Computed values

## Al₂Cu₂Ni, film, in (010) orientation,, about 7 Å thick ({001} on the underlying tetragonal axes)
r²SCAN results
remark: doubtful
average DOS within approximately ±0.2 eV of the Fermi level: 0.338 states/eV per atom

## Al₃Ir₂PdZr₃, film, in (101̄0) orientation,, about 12 Å thick (on the ordered crystal's own axes), with Ti for the outermost Zr
HSE06 results
average DOS within approximately ±0.2 eV of the Fermi level: 0.430 states/eV per atom

## AuCa₂Pt(010) [P2₁/m, #11], 8.8 Å film
r²SCAN results
remark: doubtful
average DOS within approximately ±0.2 eV of the Fermi level: 0.408 states/eV per atom

## Cu₂NiPd(112̄0) [R3̄m, #166], 6.5 Å film
PBEsol results
average DOS within approximately ±0.2 eV of the Fermi level: 1.043 states/eV per atom
spin polarisation near the Fermi level: -34.21 %
maximum site-projected spin moment: 0.445 μ_B